First-principles data

| formula | system | functional | remark | mean on-site electrostatic potential of layer 5 with respect to that of layer 4 (layers labeled from the bottom) [mV] | interlayer electron transfer from layer 4 up to layer 5 [×10¹² cm⁻²] |
|---|---|---|---|---|---|
| 5-layer stack of MoS2 in AbA BcB CaC BcB CaC stacking | sites labeled bottom to top, uppercase for anions and lowercase for cations | r²SCAN+rVV10 | not checked against measurements | -61.6 | 1.81 |